Crystal & Case & Functional & Remark & Result \\
\hline
amorphous In-Ga-Zn oxide (In:Ga:Zn = 3:1:2) & O atom (bonded to 1 In and 3 Zn; 2.80 Å from the defect) at an O vacancy (charge +2; the missing O was bonded to 1 In, 1 Ga and 2 Zn; nearest metals Ga at 1.9 Å, In at 2.4 Å, Zn at 2.4 Å, Zn at 2.9 Å and Zn at 3.0 Å) & DFT-r2SCAN & such values missed their lab check; a learned potential made the glass; includes a lasting rearrangement of the glass & ¹⁷O QCC (C_Q) -2.63 MHz; quadrupolar asymmetry parameter η$_Q$ 0.49 \\
amorphous InGaZnO4 of low density (5.24 g/cm³) & O atom (bonded to 2 In and 1 Ga at 1.80 to 2.20 Å), defect-free, quenched sample 7 & HSE06 on r²SCAN geometries & such values missed their lab check; a learned potential made the glass & ¹⁷O QCC (C_Q) 4.80 MHz \\